Computed values

Formula & Space group & Case & Theory & Vacuum work function [eV] \\
\hline
TiTa$_2$NbC$_4$ (100) surface & I-4m2, #119 & slab thickness = 4.4 Å & HSE12s & 3.26 \\
SrInN & - & thin (100)-oriented layer, about 10 Å thick, orientation given in the ordered crystal's axes, with silver in place of the outermost indium & DFT (r2SCAN) & 3.02 \\
YNbSn (100) surface & P4/nmm, #129 & slab thickness = 6.2 Å & HISS & 3.70 \\
Zr4Zn3Al & P4/mmm & (110) surface, 8.6 Å film & hybrid DFT (HSE06) & 3.85 \\